First-principles data

- SiFN(CH₃)₂(ads) → SiN(CH₃)₂(ads) + F(ads) on tetragonal MoSi₂(110) (Mo/Si termination): harmonic transition-state theory on optB88-vdW//rev-vdW-DF2 (remark: the same calculation in rev-vdW-DF2 missed its lab check on barriers) log10 of the rate constant of the forward reaction in s⁻¹ at 200 °C 4.5, log10 of the rate constant of the forward reaction in s⁻¹ at 300 °C 5.9, log10 of the rate constant of the forward reaction in s⁻¹ at 400 °C 6.9, log₁₀(k_−1/s⁻¹), reverse step, per site with θ = 1 for each reacting adsorbate, T = 300 °C 10.1
- A-lanthanum sesquioxide, defect pair of aluminum replacing lanthanum and nitrogen replacing oxygen (Al_{La}–N_{O}), charge +2, spin 1/2, on the O site with 4 La at a mean 2.39 Å, about C1 symmetry, nucleus: O with 1 N at 1.37 Å and 5 La at 2.70 to 3.11 Å, 1.37 Å from the atom with the most spin: r2SCAN on HSE06 geometries (remark: in a test radical the isotropic part was over 25% off the all-electron value) isotropic part of the ¹⁷O hyperfine tensor -40.1 MHz, ¹⁷O anisotropic HFCC A_aniso (A∥ = A_iso + 2A_aniso) -42.5 MHz
- substitutional Ti on an Si site at the coincidence interface between tetragonal MoSi₂(110) and Si-terminated cubic 3C-SiC(111), A = 0.71 nm² per solute, coincidence lattice of 4:9 surface meshes, azimuthal rotation 0.1°, SiC strained by -2% and -2.3%: PBEsol (remark: not checked against measurements; an idealized interface, with no sites tried inside the SiC) solute segregation energy to the energetically preferred site from a substitutional site in bulk MoSi₂ (negative if bound) -2.06 eV
- initially bare Si(111), with adatoms and rest atoms (2×2), after adsorbing 11.7 F per nm², 1.53 nm² cell: rev-vdW-DF2//r2SCAN+rVV10 (remark: a rebuilt layer, which a real surface needn't reach; r2SCAN+rVV10 missed its lab check on level shifts) vacuum level shift relative to the unmodified surface, referenced to the electrostatic potential deep in the slab 1.62 eV
- adsorbate-free W (110) facet, C atom (bonded to H and 2 C, and to 2 W of the surface; one of 3 alike) of intact adsorbed HfCp(NMe2)3, adsorbed at an areal density of 0.88/nm²: r2SCAN on r2SCAN+rVV10 geometries (remark: partly dissociated, with a bond stretched by over 18%) net Bader charge of the carbon atom in the ground state -0.37 e, net Bader charge of the core-ionized carbon atom, core-hole charge included -1.20 e, extra electrons in the adsorbate's Bader volumes with the core hole relative to the ground state (overestimate of charge transfer) 0.85, spread of initial-state C 1s binding-energy shifts over like sites (maximum minus minimum) 0.07 eV
- bulk Ga2O3 in C2/m, etch reaction 1/2 Ga2O3(s) + 3 CH3SH(g) → Ga(SCH3)3(g) + 1.5 H2O(g): r2SCAN+rVV10 overall energy of reaction per atom etched 0.74 eV
- bilayer with SnS₂ below and PtSSe above, AbC AcB stacking, PtSSe layered S-Pt-Se from the bottom, site letters run upward, cations lowercase and anions uppercase, layers constrained to equal in-plane lattice constants: HSE06-D3(BJ) on r2SCAN+rVV10 geometries (remark: not checked against measurements) potential step ΔV (upper minus lower vacuum) 743.2 mV
- H₂S-covered zinc-blende ZnS(110) (one molecule per topmost Zn, degree of dissociation into SH and H equal to 1/3), band of the wag of SH2 bonded to Zn (the 3rd highest in wavenumber of 3 such; one mode per cell) at the reacting site after the step S-H* + MoO2Cl2 → S-MoO2Cl* + HCl, simulation cell of 1.2 nm²: r2SCAN+rVV10 (remark: not checked against measurements; the product may have lower forms) IR intensity per cell with the field normal to the surface 3.5 km/mol
- gaseous BClI, name: chloroiodoboron: binary-encounter-Bethe (BEB) theory on G0W0 levels//ωB97X-D3(BJ) (remark: this method missed its lab check) maximum total electron ionization cross section σ_max 10.7 Å²
- bare Cu(111), Cl atom (bonded to P; one of 3 alike) of intact adsorbed POCl3, coverage 1.14 per nm²: RPBE ΔSCF on r2SCAN+rVV10 geometries (remark: not checked against measurements; at best metastable, as a reacted form is lower) Cl 2p3/2 BE shift (after adding the work function of the surface without adsorbates, reference: Cl attached to P in POCl₃ vapor) -2.14 eV
- F⁻ attack on a Ti(OH)₃-OTi(OH)₃ cluster representing TiO₂ with Ti–O bond rupture in aqueous medium, 2 additional explicit H₂O, etchant at 1 mol L⁻¹, path starting with binding of the new group at the metal center: ωB97M-V/SMD//B3LYP-D4 (remark: this method missed its lab check; the change with temperature is unreliable; the metal has fewer neighbors than in many solids, so may react far more easily than its film; the metal may hold too few waters; ωB97M-V's barriers on metals are below measured ones; forms with a further bridge, which can be much lower, were left out) Δ‡G at 80 °C (greatest increase from the reactants or any preceding local minimum) 41.9 kJ mol⁻¹, lg(k/s⁻¹) per bond from Eyring theory at 80 °C and c(etchant) = 1 mol/L 6.7
- [Hf(C₇H₄O₃)(OH)₄]2- (solvent: water), octahedral, singlet, ligand bound by 1 carboxyl O and 1 phenolic O; ligand, in any protonation state: salicylate: B3LYP-D4/C-PCM with no outer waters harmonic frequency of the highest-energy normal mode 3843 1/cm
- the transition state of the gas-phase ligand exchange WBr5 + TiCl4 → WBr4Cl + TiBrCl3, doublet path, step 2 of 2: ωB97X-D3(BJ) Ti–Br distance (bond formed in the reaction) 2.53 Å, Mayer bond order of the Ti–Br bond formed in the reaction 0.72
- surface reaction CH₃OH_ads → CH₂OH_ads + H_ads on Ir(111) with 3.9 × 10¹⁴ cm⁻² of preadsorbed CO, A = 1.03 nm²: rev-vdW-DF2 (remark: not checked against measurements) reaction energy at infinite separation of the adsorbed species -0.05 eV
- SrO-terminated tetragonal SrTiO₃(001), initially bare, with 0.8 O per nm² each replaced by 2 F, reaction O(surface) + 2 HF(g) → 2 F(surface) + H2O(g), cell area 1.21 nm²: HSE06//r2SCAN+rVV10 (remark: not checked against measurements) mean ΔE_rxn from zero up to this coverage -2.63 eV
- bond scission in SiI₂CH₂CHCH₂* to give CH₂CHCH₂* and SiI₂* on NiSi(010) with a mixed Ni–Si termination (axis convention b < a < c): r2SCAN+rVV10//rev-vdW-DF2 (remark: not checked against measurements) reaction energy at infinite separation of the adsorbed species -0.06 eV
- ScAl in Pm-3m, no. 221, silver replacing aluminum (Ag_{Al}): r2SCAN (remark: not checked against measurements) solution energy of Ag relative to bulk Ag and bulk Al 0.43 eV
- intermediate of the gas-phase ligand exchange Cu(P(CH3)3)Cp + AlCl3 → Cu(P(CH3)3)Cl + AlCpCl2, singlet state, old and new bonds both present: PBE0-D3(BJ)//ωB97X-D3(BJ) (remark: not checked against measurements) ΔH_298 with respect to the isolated reactants -146.6 kJ mol⁻¹
- amorphous SiO₂ bearing 4.1 OH groups per square nanometer, adsorbed product of the step O-H* + O-NbCl4* → (O)2NbCl3* + HCl (earlier: NbCl5 binds at O-H and loses Cl as HCl), adsorbed at an areal density of 0.69/nm²: r2SCAN on r2SCAN+rVV10 geometries (remark: one small patch, and a learned potential made the glass; the surface is metastable, as it has a lower form; the product may have lower forms) change in the vacuum energy level from the adsorbate-free to the adsorbate-covered surface 0.11 eV
- wurtzite GaN (0001) slab model (space group P63mc, 10 cation layers, no substrate), 2 × 2 in-plane supercell, 1 N³⁻ added at the face P points toward and 1 removed at the opposite face, per 35 Å²: r2SCAN on r2SCAN+rVV10 geometries (remark: not checked against measurements; unsure, as the film's gap is nearly or fully closed in r2SCAN+rVV10) E_surf (mean of both faces) 2.81 J/m^2, formation energy E_f with respect to bulk wurtzite (P63mc) 308.0 meV per cation, reaction energy per pair of charges placed on the surfaces, relative to the clean slab (negative if favourable) -2.400 eV, E_vac(P+ face) − E_vac(P− face) -1.10 eV
- ZrSiO₄ (zirconium(IV) silicate) in I4₁/amd, no. 141, defect pair of fluorine replacing oxygen and phosphorus replacing silicon (F_{O}–P_{Si}), charge -1, spin 1/2, about C1 symmetry, nucleus: O with 1 Si at 1.62 Å and 2 Zr at 2.21 to 2.24 Å, 5.65 Å from the atom with the most spin: HSE06 (remark: this charge is never the stable one; the sign means little, as η is near 1) ¹⁷O nuclear quadrupole coupling e²Qq/h -2.85 MHz, quadrupolar asymmetry parameter ηQ 0.94
- clean GaN(10-10) surface with one substitutional magnesium atom at the nearest like top-layer site not directly bonded to the reacting site, reaction NH3(g) → NH2* + H* (dissociative adsorption; NH2 goes to the Ga atom and H to the N atom) at two bonded surface atoms (bare Ga and bare N), surface supercell of 1.32 nm²: rev-vdW-DF2//r2SCAN+rVV10 (remark: not checked against measurements; the adsorbed state is at another site) pre-reaction adsorption energy, negative when bound -1.46 eV
- Nb2N in P-31m, Cl migration by the interstitial mechanism, at rest Cl takes a site of N and pushes that atom out: r2SCAN (remark: not checked against measurements; the lowest interstitial has a host atom off its site, which may take a high barrier to reach; in the undisturbed crystal it would dissolve less, bind to vacancies more strongly and perhaps move faster; the small cell strains the saddle, raising its energy; reaching this path from the most stable site may cost more) migration energy Em within the (001) plane excluding ZPE 0.97 eV, (001) in-plane migration barrier with zero-point correction 0.96 eV
- Zn₂SnO₄ (P₄₁₂₂) doped with 1.5×10^21 cm^-3 Sb on Zn sites (6.25% substitution), ordered neutral dopants, site CN = 4 (O neighbors), undoped-host lattice (r2SCAN), site sym. 2, w/o SOC: LAK on r2SCAN geometries (remark: the same calculation in HSE06 missed its lab check) calculated doping-induced band gap change between the host-like band edges 0.618 eV
- gaseous Mn2(C4H14NSi2)4 in the saturated vapor over solid Mn2(C4H14NSi2)4 (C4H14NSi2 has SMILES C[SiH](C)[N-][SiH](C)C), 1 formula unit per primitive cell of the P-1 molecular crystal: PBE0-D4//rev-vdW-DF2 (remark: the same calculation in rev-vdW-DF2 missed its lab check on differences between like compounds; melting and decomposition are ignored; this method overstates metal-organics' vapor pressures, on average over tenfold; the crystal's bond lengths may be wrong, to judge by measurements; a very soft mode may overstate the entropy and pressure) amount fraction at the temperature at which the equilibrium vapour pressure is 1 Torr 0.99
- β-Si₃N₄(0001) with NH₂ and NH coverages of 6.0 and 6.0 nm⁻², band of the rock of CH3 bonded to Si (the lower in wavenumber of 2 such; one mode per cell) at the reacting site after the step N-H* + SiMe2(NMe2)2 → N-SiMe2(NMe2)* + HNMe2, simulation cell of 1.5 nm²: PBEsol (remark: not checked against measurements; the product may have lower forms) IR intensity per cell with the field normal to the surface 0.1 km/mol
- InGaZnO4 in P2/m, W on In's site, Ga and Zn ordered in rows, charge +2, spin 1/2, on the In site with 6 O at a mean 2.19 Å, about Ci symmetry, nucleus: W with 6 O at 1.92 to 2.04 Å, part of the defect and with the most spin: PBEsol on HSE06 geometries (remark: transition-metal guests' couplings missed their lab check; sensitive to the k-mesh; the orbital term is left out, and may be large; the isotropic part lacks core polarization) b(¹⁸³W) (hyperfine tensor with A∥ = a + 2b) -28.6 MHz
- Si0.5Ge0.5(100), with OH on each dimer's Si and H on its Ge, on alternate sides of the row, band of the bend of GeH bonded to Ge and two Si (4 modes per cell), 1.2 nm² cell: r2SCAN+rVV10 (remark: not checked against measurements; one random arrangement of the alloy) IR intensity per cell with the field normal to the surface 2.5 km/mol
- tantalum on the Ni sublattice at the Σ3 (111)[1-10] symmetric tilt grain boundary in NiAl with the CsCl structure, with 1.76 solute atoms per square nanometre: r2SCAN minimum Ta–Al separation 2.61 Å, minimum Ta–Ni separation 2.65 Å, Bader-analysis charge state of the tantalum solute (negative = electrons gained) -0.38 e, solute-induced expansion normal to the boundary (relative to the clean boundary) 0.10 Å
- gaseous ZnMe(hmds), name: (bis(trimethylsilyl)amido)(methyl)zinc: G0W0@ωB97X-D3(BJ)//ωB97X-D3(BJ) (remark: not checked against measurements) negative of the energy of occupied level 2 relative to vacuum, counted from the highest, degenerate levels grouped 9.8 eV, negative of the energy of occupied level 3 relative to vacuum, counted from the highest, degenerate levels grouped 10.7 eV, negative of the energy of occupied level 4 relative to vacuum, counted from the highest, degenerate levels grouped 11.3 eV, negative of the energy of occupied level 5 relative to vacuum, counted from the highest, degenerate levels grouped 11.6 eV, negative of the energy of occupied level 6 relative to vacuum, counted from the highest, degenerate levels grouped 12.1 eV, negative of the energy of occupied level 7 relative to vacuum, counted from the highest, degenerate levels grouped 13.4 eV
- SiO₂ on a 4H-SiC(1-100) substrate, Si dangling bond (backed by three C) (charge -1; at the interface; nearest its centre are Si at 0.0 Å, C at 2.0 Å and C at 2.0 Å) in a stack: PBEsol on HSE06 geometries (remark: atoms' shifts narrowly missed their lab check; one small model of the interface) defect-induced initial-state ΔEB(Si 2p) for one atom at a distance of 0.0 Å from the defect center -1.52 eV, average initial-state C 1s BE shift due to the defect for 3 atoms 2.0 Å from its center -0.77 eV, defect-induced Si 2p core-level binding energy shift (initial-state approximation, mean of 2 atoms at 3.0 Å from the defect centre, lower-valued of 2 groups there) -0.60 eV, defect-induced Si 2p core-level binding energy shift (initial-state approximation, single atom at 3.0 Å from the defect centre, higher-valued of 2 groups there) -0.53 eV, average initial-state Si 2p BE shift due to the defect for 3 atoms 3.1 Å from its center -0.57 eV, defect-induced initial-state ΔEB(Si 2p) for one atom at a distance of 3.2 Å from the defect center -0.61 eV
- O vacancy with added F near the amorphous ZrO₂/amorphous Al₂O₃ interface, at a depth of 0.1 Å in amorphous Al₂O₃ from interface 1: r2SCAN (remark: one site in one model; includes a wider rearrangement of the stack; a lower structure may be missing; not checked against measurements) fluorine binding energy with respect to interstitial F 5.5 Å into amorphous Al₂O₃ (positive = bound), Fermi level at the valence-band maximum of amorphous ZrO₂ 1.84 eV, energy to release F to an interstitial site 5.5 Å into amorphous Al₂O₃, Fermi level at mid-gap of amorphous ZrO₂ 1.84 eV